Simulation summary

We ran HSE06 hybrid DFT on K2SnBr6 (space group P21/c) and found that its computed least direct gap is 2.82 eV, its computed band gap with spin-orbit coupling is 2.74 eV and its computed least direct gap with spin-orbit coupling is 2.74 eV.